Within BLYP, trigonal CrMoN₂ (chromium molybdenum nitride) (space group #164) is found to have a density of states within about 0.2 eV of the Fermi energy of 0.736 states/eV per atom, an average electron speed at the Fermi level of 4.038 10⁵ m/s, a GH of 197.3 GPa, a Young's modulus (Voigt–Reuss–Hill average) of 488.3 GPa, a C11 of 518.1 GPa and a C12 of 164.6 GPa. Within PBEsol+D3(BJ), cubic Ag₂Cu₃Se₄ (silver copper selenide) (space group #215) (remark: doubtful) is found to have a density of states within about 0.2 eV of the Fermi energy of 0.728 states/eV per atom. Within DFT-PBEsol, a sheet of NbPtS4 (+2.4% biaxial strain in its plane) (remark: doubtful: the average over energy may be far from the value at the Fermi level itself, and can even change the other way) is found to have a density of states within about 0.2 eV of the Fermi energy of 0.579 states/eV per atom. Within PBE+SOC, a nanosheet of copper gallium ditelluride is found to have a density of states within about 0.2 eV of the Fermi energy of 0.612 states/eV per atom. hexagonal molybdenum diboride (space group #194) (+4.5% biaxial strain parallel to (11-20)) was studied in LAK, where its density of states within about 0.2 eV of the Fermi energy equals 0.216 states/eV per atom. W2MoGeSi5 (space group Fmm2) (+1.6% biaxial strain in the (001) plane) was studied in DFT (LDA) (remark: doubtful), where its density of states within about 0.2 eV of the Fermi energy equals 0.092 states/eV per atom. Within DFT-PBE, Pd4GeSi3 (space group R3) (on the lattice of Ni4GeSi3) is found to have a density of states within about 0.2 eV of the Fermi energy of 0.265 states/eV per atom. In experiments on Ni (Fm-3m), the ordered moment is 0.6 μB (fcc, for Ni, 0 K, neutron diffraction). Within LDA (VWN), Ni (space group Fm-3m) is found to have a density of states within about 0.2 eV of the Fermi energy of 1.680 states/eV per atom, an average electron speed at the Fermi level of 2.824 10⁵ m/s, a degree of spin polarisation around EF of -79.01 % and a largest on-site spin moment of 0.633 μB. Within DFT-PBEsol, monoclinic Ba-Ca-Ga-Bi compound BaCaGa₂Bi₂ (space group #10) (uniaxially strained by -1.2% along [100]) is found to have a density of states within about 0.2 eV of the Fermi energy of 0.355 states/eV per atom, an E_strained − E_unstrained of 0.622 meV per atom and a uniaxial normal stress (compression negative) of -0.463 GPa. In the lab, Mg2Sn (Fm-3m) shows a shear modulus of 34.2 GPa (Voigt average from measured stiffnesses), a C11 of 82.4 GPa, a C12 of 20.8 GPa (300 K) and a C44 of 36.6 GPa (300 K). cubic dimagnesium stannide was studied in DFT (LDA), where its density of states within about 0.2 eV of the Fermi energy equals 0.076 states/eV per atom, its GH equals 30.81 GPa, its Young's modulus (Voigt–Reuss–Hill average) equals 75.79 GPa, its C11 equals 81.45 GPa, its C12 equals 29.42 GPa and its C44 equals 34.50 GPa. CdCu3S2Se2 (space group P3m1) (at 8 GPa) was studied in DFT-PBEsol, where its density of states within about 0.2 eV of the Fermi energy equals 0.639 states/eV per atom. W7Mo (space group C2/m) was studied in optB88-vdW, where its density of states within about 0.2 eV of the Fermi energy equals 0.505 states/eV per atom. osbornite (titanium(III) nitride) (uniaxially strained by -1.5% along [001]) was studied in DFT-PBE, where its density of states within about 0.2 eV of the Fermi energy equals 0.423 states/eV per atom, its average electron speed at the Fermi level equals 7.013 10⁵ m/s, its E_strained − E_unstrained equals 4.211 meV per atom and its uniaxial normal stress (compression negative) equals -9.185 GPa. tetragonal Zn-Bi compound Zn₃Bi (space group #139) (using the Zn₃Sn cell parameters) was studied in AM05, where its density of states within about 0.2 eV of the Fermi energy equals 0.273 states/eV per atom and its average electron speed at the Fermi level equals 14.56 10⁵ m/s. Within SCAN, hexagonal Pd-Cu-In-Bi compound PdCu₃InBi (space group #187) (at 8 GPa) (remark: doubtful) is found to have a density of states within about 0.2 eV of the Fermi energy of 0.326 states/eV per atom. Within DFT-PBEsol, rhombohedral TiBiFe₂O₆ (titanium bismuth iron oxide) (space group #146) ((0001) in-plane biaxial strain of +4.5%, no out-of-plane cell relaxation) is found to have a density of states within about 0.2 eV of the Fermi energy of 0.791 states/eV per atom, a largest on-site spin moment of 3.624 μB and a direction-averaged in-plane stress σip (positive for tension) of 14.51 GPa. Within DFT-PBEsol, trigonal Ti-Ir-Al compound TiIrAl (space group #156) is found to have a density of states within about 0.2 eV of the Fermi energy of 1.009 states/eV per atom and an average electron speed at the Fermi level of 2.659 10⁵ m/s. tetragonal Li-Au compound LiAu₃ (space group #139) (+1.5% biaxial strain parallel to (001)) was studied in DFT-PBEsol, where its density of states within about 0.2 eV of the Fermi energy equals 0.259 states/eV per atom and its average electron speed at the Fermi level equals 10.25 10⁵ m/s. orthorhombic nickel monoboride (space group #63) (uniaxially strained by -1.5% along [001]) was studied in DFT (LDA), where its density of states within about 0.2 eV of the Fermi energy equals 0.270 states/eV per atom, its average electron speed at the Fermi level equals 4.848 10⁵ m/s, its E_strained − E_unstrained equals 1.639 meV per atom and its uniaxial normal stress (compression negative) equals -4.421 GPa. LaGdV2O6 (space group P4/mmm) was studied in vdW-DF-cx+U (remark: not the ground state; doubtful), where its density of states within about 0.2 eV of the Fermi energy equals 0.637 states/eV per atom and its degree of spin polarisation around EF equals 49.31 %. Within DFT-PBE, monoclinic HfNiGeSi (space group #6) (+1.2% biaxial strain parallel to (001)) is found to have a density of states within about 0.2 eV of the Fermi energy of 0.532 states/eV per atom and a direction-averaged in-plane stress σip (positive for tension) of 1.742 GPa. When Pt (Fm-3m) is measured, the plasma energy is 5.1 eV. Within DFT-PBE, fcc platinum is found to have a density of states within about 0.2 eV of the Fermi energy of 1.875 states/eV per atom, an average electron speed at the Fermi level of 4.117 10⁵ m/s, a direction-averaged ωp of 8.463 eV and an orientationally averaged ρλ figure of merit of 3.600 10⁻¹⁶ Ω m². hexagonal tungsten mononitride (space group #187) (-1% biaxial strain parallel to (11-20)) was studied in DFT-PBE, where its density of states within about 0.2 eV of the Fermi energy equals 0.486 states/eV per atom, its average electron speed at the Fermi level equals 7.292 10⁵ m/s, its E_strained − E_unstrained equals 5.277 meV per atom and its direction-averaged in-plane stress σip (positive for tension) equals -8.264 GPa. trigonal HfZrNbSe₆ (hafnium zirconium niobium selenide) (space group #156) was studied in PBE+D3(BJ), where its density of states within about 0.2 eV of the Fermi energy equals 0.344 states/eV per atom.